First-principles data

Formula & Method & Remark & Oxygen coverage [ML] \\
\hline
O adlayer formed by exposing a monolayer of Pd on Ru(0001) to 10 langmuir of O₂ at 450 K & kinetic Monte Carlo on BEEF-vdW (VASP) & - & 0.00 \\
O adlayer formed by exposing a monolayer of Rh on Pt(111) to 300 langmuir of O₂ at 600 K & kinetic Monte Carlo on BEEF-vdW (VASP) & - & 0.77 \\
cobalt (0001) surface with adsorbed O from an O₂ exposure of 3 × 10⁻⁶ Torr·s at 350 K & kinetic Monte Carlo on BEEF-vdW (VASP) & - & 0.33 \\
ruthenium (0001) surface with adsorbed O from an O₂ exposure of 1000 × 10⁻⁶ Torr·s at 250 K & kinetic Monte Carlo on the mean of r²SCAN and BEEF-vdW & - & 0.79 \\
O adlayer formed by exposing a monolayer of Pt on Ru(0001) to 10 langmuir of O₂ at 450 K & kinetic Monte Carlo on BEEF-vdW (VASP) & - & 0.00 \\
rhodium (111) surface with adsorbed O from an O₂ exposure of 100 × 10⁻⁶ Torr·s at 300 K & kinetic Monte Carlo on r²SCAN (VASP) & - & 0.36 \\
aluminum (111) surface with adsorbed O from an O₂ exposure of 1000 × 10⁻⁶ Torr·s at 250 K & kinetic Monte Carlo on the mean of r²SCAN and BEEF-vdW & a bulk oxide is more stable & 1 \\
oxygen on V(110), after 100 L of O2 at 350 K & kinetic Monte Carlo on the mean of r²SCAN and BEEF-vdW & a bulk oxide is more stable & 1 \\